{"formula": "Pd2Si", "sg": "P-62m", "case": "Nb migration by the vacancy mechanism, on Pd's site, paired with a vacancy of Pd", "xc": "RPBE on r2SCAN geometries", "remark": "the same calculation in r2SCAN missed its lab check", "activation energy of diffusion at a fixed vacancy concentration [eV]": 1.56}
{"formula": "TaN", "sg": "No. 189", "case": "vacancy-mediated migration of Cd, on the Ta sublattice, in a pair with one Ta vacancy", "xc": "PBEsol on r2SCAN geometries", "remark": "the same calculation in r2SCAN missed its lab check; may not be converged with the cell's size", "activation energy of diffusion at a fixed vacancy concentration [eV]": 4.73}
{"formula": "ScAl", "sg": "No. 221", "case": "vacancy-mediated migration of Pd, on the Sc sublattice, in a pair with one Sc vacancy", "xc": "RPBE on r2SCAN geometries", "remark": "the same calculation in r2SCAN missed its lab check; the whole cell distorts, so it may depend on the cell's size; may not be converged with the cell's size; an upper bound", "activation energy of diffusion at a fixed vacancy concentration [eV]": 1.35}
{"formula": "NbAl3", "sg": "I4/mmm", "case": "Hf migration by the vacancy mechanism, on Al's site, paired with a vacancy of Al", "xc": "RPBE on r2SCAN geometries", "remark": "the same calculation in r2SCAN missed its lab check; an upper bound", "activation energy of diffusion at a fixed vacancy concentration [eV]": 1.01}
{"formula": "Ru2Al3", "sg": "No. 139", "case": "vacancy-mediated migration of Mg, on the Ru sublattice, in a pair with one Ru vacancy", "xc": "PBEsol on r2SCAN geometries", "remark": "the same calculation in r2SCAN missed its lab check; an upper bound", "activation energy of diffusion at a fixed vacancy concentration [eV]": 2.82}
{"formula": "Ti3SiC2", "sg": "No. 194", "case": "vacancy-mediated migration of Na, on the Si sublattice, in a pair with one Si vacancy", "xc": "DFT-r2SCAN", "remark": "this method missed its lab check", "activation energy of diffusion at a fixed vacancy concentration [eV]": 0.91}
{"formula": "V2N", "sg": "No. 162", "case": "vacancy-mediated migration of Rh, substituting for V, as a complex with a vacant V site", "xc": "RPBE on r2SCAN geometries", "remark": "the same calculation in r2SCAN missed its lab check", "activation energy of diffusion at a fixed vacancy concentration [eV]": 2.18}
{"formula": "Ni2Al3", "sg": "P-3m1", "case": "Sn migration by the vacancy mechanism, starting from Sn on Ni's site and a vacancy of Ni, whose lowest pair has Sn moved to Al's site", "xc": "optB86b-vdW on r2SCAN geometries", "remark": "the same calculation in r2SCAN missed its lab check; an upper bound", "activation energy of diffusion at a fixed vacancy concentration [eV]": 1.28}
{"formula": "IrAl", "sg": "No. 221", "case": "vacancy-mediated migration of Co, on the Al sublattice, in a pair with one Al vacancy", "xc": "RPBE on r2SCAN geometries", "remark": "the same calculation in r2SCAN missed its lab check", "activation energy of diffusion at a fixed vacancy concentration [eV]": 2.65}
{"formula": "Ni2Si", "sg": "No. 62", "case": "vacancy-mediated migration of Mo, Ni-substitutional, in a pair with V_Ni, axes chosen so that c > a > b", "xc": "optB86b-vdW on r2SCAN geometries", "remark": "the same calculation in r2SCAN missed its lab check", "activation energy of diffusion at a fixed vacancy concentration [eV]": 1.64}
{"formula": "RhSi", "sg": "No. 62", "case": "vacancy-mediated migration of Sb, Si-substitutional, in a pair with V_Si, axes chosen so that c > a > b", "xc": "PBEsol on r2SCAN geometries", "remark": "the same calculation in r2SCAN missed its lab check", "activation energy of diffusion at a fixed vacancy concentration [eV]": 1.09}
{"formula": "RuSi", "sg": "No. 221", "case": "vacancy-mediated migration of Cd, on the Si sublattice, in a pair with one Si vacancy", "xc": "RPBE on r2SCAN geometries", "remark": "the same calculation in r2SCAN missed its lab check; may not be converged with the cell's size", "activation energy of diffusion at a fixed vacancy concentration [eV]": 2.02}
{"formula": "MoSi2", "sg": "No. 139", "case": "vacancy-mediated migration of Y, on the Mo sublattice, in a pair with one Mo vacancy", "xc": "RPBE on r2SCAN geometries", "remark": "the same calculation in r2SCAN missed its lab check; may not be converged with the cell's size; an upper bound", "activation energy of diffusion at a fixed vacancy concentration [eV]": 4.99}